{"formula": "hexagonal tantalum disilicide", "sg": "#180", "case": "P bound to the Si vacancy, 5 Ta and 7 Si around the phosphorus atom", "xc": "r²SCAN+rVV10 on rescaled r²SCAN geometries", "remark": "not checked against measurements", "E_b of interstitial P to the vacancy (no ZPE, E_b > 0 for attraction) [eV]": 6.14, "energy released when the vacancy captures an interstitial P atom (positive if exothermic, with r²SCAN zero-point correction) [eV]": 6.16}